Calculated properties

With PBEsol, we obtain for Nb3Mo3Pt2 (R32) an excess enthalpy over a mechanical mixture of Pm-3n Mo₃Pt and Pm-3n Nb₃Pt of -10.09 meV per atom.